Simulation summary

GGA-PBEsol predicts that Zn2TeSO8 in P-4m2, #115 has a calculated band gap of 2.30 eV.
GW (G0W0 from r2SCAN) predicts that BiAs3Se6 in P21/m, #11 has a calculated band gap of 0.94 eV.
HSE gives MnTiVTe4 in Cm, #8 (remark: not the ground state; doubtful) a calculated band gap of 0.00 eV.
HSE gives AgCdPS4 in I-4 a calculated band gap of 3.10 eV.